Simulation summary

Within GFN1-xTB (tight binding), Rh replacing Nb in Nb3Se4 in P6_3/m, hexagonal (8.33% Rh doping) is found to have a density of states within about 0.4 eV of the Fermi level of 0.882 states/eV per atom.
Ge4La2Pd3Ti in C222, orthorhombic was studied in optB88-vdW, where its density of states within about 0.4 eV of the Fermi level equals 0.515 states/eV per atom.
A neutral N vacancy defect (site 1 of 8) in ordered Sc0.5Al0.5N in Pm, monoclinic (supercell size: 32 atoms) was studied in r²SCAN, where its mean outward shift of the defect site's first shell of neighbours equals -0.001 Å and its largest shift of a host atom equals 0.139 Å.
Within PBEsol, AuBaRhSr3 in Pmm2, orthorhombic is found to have a volume of 34.1 Å³/atom.
Within r²SCAN, a neutral In vacancy defect in ordered In0.25Ga0.25Al0.5N in Amm2, orthorhombic (supercell size: 32 atoms) is found to have a net spin moment of the cell of 3 μB and a largest spin moment on one atom of 0.625 μB.
Within vdW-DF2, hcp silver is found to have a density of states within about 0.4 eV of the Fermi level of 0.278 states/eV per atom.
Within PBEsol, the N5Nb3Ti2 (001) surface in C2/m, monoclinic (slab thickness = 9.7 Å) is found to have a work function of 3.30 eV.
C3NP2RhSr3 in Pm, monoclinic was studied in PBEsol, where its bulk modulus equals 31 GPa.
Within r²SCAN, an atomically thin sheet of Al2Mg2Se5 in P-3m1, trigonal (1L nanosheet) is found to have an ionization potential of 5.15 eV.
A neutral Se vacancy defect (site 1 of 3) in Ga2In4Se3Te3 in P3m1, trigonal (supercell size: 36 atoms) was studied in r2SCAN-L, where its computed widest gap near the Fermi level equals 0.331 eV and its computed gap between filled and empty levels equals 0.331 eV.
Within r²SCAN, the (010) surface of La3Pt4Ge2 in C2/m (8.6 Å film) is found to have a density of states within about 0.2 eV of the Fermi level of 0.703 states/eV per atom.
AgC2GaV4 in P-6m2, hexagonal was studied in MACE-MPA-0 (machine-learned potential), where its shear modulus (Hill average) equals 75.00 GPa, its Young's modulus (Hill average) equals 193.2 GPa, its elastic constant C11 equals 269.6 GPa, its elastic constant C12 equals 101.2 GPa, its elastic constant C13 equals 104.5 GPa and its elastic constant C33 equals 213.7 GPa.